According to r²SCAN+rVV10, cubic NiSnSe (P2₁3, no. 198) has a formation energy per atom of -0.38 eV per atom.
According to PBEsol, V₂CP MAX phase has a formation energy per atom of -0.80 eV per atom.
According to revTPSS, monoclinic Ho₂Sc₃Se₂S₄ (C2/m, no. 12) has a formation energy per atom of -2.02 eV per atom.
According to r2SCAN, MgBeSiO4 (Cmcm) has a formation energy per atom of -2.97 eV per atom.
At the r2SCAN level, cubic PbW₄O₁₂ (Im-3m, no. 229) shows a formation energy per atom of -2.19 eV per atom.
According to r2SCAN, tetragonal Nb₄MoGaAl₂ (I4/mcm, no. 140) has a formation energy per atom of -0.31 eV per atom.
According to r2SCAN, Zn2SnP2Te (I-4m2) has a formation energy per atom of -0.35 eV per atom.
According to r2SCAN, tetragonal Li₂Mn₂GeAs (P4mm, no. 99) has a formation energy per atom of -0.45 eV per atom.
According to HSE06, cubic ScMgPtIn (F-43m, no. 216) has a formation energy per atom of -0.76 eV per atom.
At the HSEsol level, NaSr2Al(CN2)4 (Pban) shows a formation energy per atom of -0.66 eV per atom.
At the r2SCAN level, orthorhombic MnFe₂Ge₂ (Pmma, no. 51) shows a formation energy per atom of -0.05 eV per atom.
At the r2SCAN level, rhombohedral Li₂ZnSeS (R3m, no. 160) shows a formation energy per atom of -1.23 eV per atom.
According to r2SCAN, monoclinic MgZn₄InAlO₈ (P2/m, no. 10) has a formation energy per atom of -2.12 eV per atom.
At the r2SCAN level, orthorhombic CaWB₄ (Pbam, no. 55) shows a formation energy per atom of -0.38 eV per atom.
According to r²SCAN+rVV10, tetragonal BeSnSb₂ (P-4m2, no. 115) has a formation energy per atom of -0.01 eV per atom.
According to HSE06, orthorhombic Li₃Ba₂NbN₄ (Pnnm, no. 58) has a formation energy per atom of -0.75 eV per atom.
According to r2SCAN, orthorhombic V₂Cr₂C₃ (Cmcm, no. 63) has a formation energy per atom of -0.26 eV per atom.
At the r2SCAN level, rhombohedral LiPbZrVO₆ (R3, no. 146) shows a formation energy per atom of -2.52 eV per atom.
At the PBEsol level, Heusler YPd₂Sn shows a formation energy per atom of -0.90 eV per atom.
At the r2SCAN level, RuOsB2 (P-6m2) shows a formation energy per atom of -0.31 eV per atom.
According to r²SCAN+U, monoclinic bilayer lanthanum nickelate (La₃Ni₂O₇) (P2₁/m, no. 11) has a formation energy per atom of -2.81 eV per atom.
According to r2SCAN, monoclinic Ni₂RhIr₂ (C2/m, no. 12) has a formation energy per atom of 0.02 eV per atom.
At the r2SCAN level, rhombohedral Y₃Zr₉Pt₉Au₃Sb₁₆ (R3m, no. 160) shows a formation energy per atom of -0.85 eV per atom.
At the r2SCAN level, Mo2MnB2 (P4/mbm) shows a formation energy per atom of -0.50 eV per atom.